DFT results

Task: estimate the r²SCAN on r²SCAN+rVV10 geometries result for a surface Mg atom (bonded to 5 O, and to Cl of the adsorbate; 0.1 Å above the adsorbate-free surface's top heavy atom; one of 3 alike) beside intact adsorbed Si2Cl6 on clean (100)-oriented MgO surface (areal coverage of 0.71 per square nanometer) (remark: a bond of the surface opens).
Answer: ground-state Bader charge of Mg 1.68 e, atoms-in-molecules (AIM) charge on Mg with the core vacancy present and its charge counted 2.27 e and peak-to-peak variation of the initial-state magnesium 2p3/2 shift among like atoms 0.19 eV

Task: estimate the DFT (r2SCAN) result for a defect pair of a Mg-on-Zn substitution and a Si-on-Ga substitution in InGaZnO4 (IGZO) (P2/m) (Ga and Zn ordered in rows, charge +1, atom: Mg with 5 O at 1.96 to 2.19 Å, part of the defect).
Answer: ground-state Bader charge of Mg 1.68 e